Simulation summary

With optB88-vdW, we obtain for the point defect Fe_Pt in Ir3Pt (space group P4/mmm) (1 in 8) (remark: doubtful: it includes the strain energy of another functional's geometry) a ΔE_sub of -0.5 eV.